DFT results

tetragonal V4W5 (I4/mmm, tetragonal), Ti on the vanadium site (Ti_V), 25% Ti / r2SCAN meta-GGA / DOS near EF (about ±0.4 eV): 0.881 states/eV per atom
orthorhombic La3MnRu5Sb6 (Cmm2, orthorhombic), close pair / r2SCAN+rVV10 / DOS near EF (about ±0.4 eV): 0.593 states/eV per atom / degree of spin polarisation around EF: -13.02 % / total spin magnetic moment of the cell: 7.284 μB / largest local magnetic moment (spin contribution): 3.770 μB
monoclinic Co4IrRu2Ti (C2/m, monoclinic), Rh on the Co site (RhCo) (site 1 of 3), 1 in 16 / HSE06 hybrid DFT / DOS near EF (about ±0.4 eV): 0.681 states/eV per atom
tetragonal ordered Ba0.5Ca0.5Au (P4/mmm, tetragonal) / r2SCAN meta-GGA / DOS near EF (about ±0.4 eV): 0.649 states/eV per atom
hexagonal ordered Hf0.5Zr0.5B2 (P6/mmm, hexagonal), Ti on the Zr site (TiZr), 1 in 4 / HSEsol+SOC / DOS near EF (about ±0.4 eV): 0.086 states/eV per atom
rhombohedral N8Nb3TiZr3 (R-3m, rhombohedral) / r2SCAN+SOC / DOS near EF (about ±0.4 eV): 0.354 states/eV per atom
trigonal CoCu2Ni (P3m1, trigonal) / optB86b-vdW / DOS near EF (about ±0.4 eV): 0.767 states/eV per atom / degree of spin polarisation around EF: -34.12 % / largest local magnetic moment (spin contribution): 1.618 μB
NbMoSe3Te (P-3m1), Sb substituting for Te, 1 in 6 / r2SCAN+SOC / DOS near EF (about ±0.4 eV): 0.442 states/eV per atom
Ni3ZnC (Pm-3m), Si substituting for C, 1 in 8 / DFT (PBEsol) / DOS near EF (about ±0.4 eV): 0.535 states/eV per atom
B20 AlPt, Cr on the Al site (CrAl), 1 in 16 / HSE06 hybrid DFT / DOS near EF (about ±0.4 eV): 0.210 states/eV per atom / degree of spin polarisation around EF: 18.51 % / total spin magnetic moment of the cell: 2.984 μB / largest local magnetic moment (spin contribution): 3.480 μB
tetragonal RuSn2 (I4/mcm, tetragonal) / HSE06 hybrid DFT / DOS near EF (about ±0.4 eV): 0.454 states/eV per atom
hexagonal AlOTi2 (P63/mmc, hexagonal), neutral Ti-site vacancy (VTi), 32-atom cell / SCAN+rVV10 / DOS near EF (about ±0.4 eV): 0.572 states/eV per atom
Cr4InGeC2 (P-6m2) / HISS / DOS near EF (about ±0.4 eV): 0.285 states/eV per atom
orthorhombic CaCoGa4 (Cmcm, orthorhombic), Ge on the Ga site (GeGa) (4-fold site), 12.5% Ge / DFT (PBEsol) / DOS near EF (about ±0.4 eV): 0.440 states/eV per atom
orthorhombic Ba5In2Sn (Fmmm, orthorhombic), neutral Sn-on-In antisite (SnIn) (site 1 of 2), 32-atom cell / HSE06 hybrid DFT / DOS near EF (about ±0.4 eV): 0.769 states/eV per atom
tetragonal NbPdZr2 (P4/mmm, tetragonal), neutral Nb-on-Pd antisite (NbPd), 32-atom cell / DFT (PBEsol) / DOS near EF (about ±0.4 eV): 0.989 states/eV per atom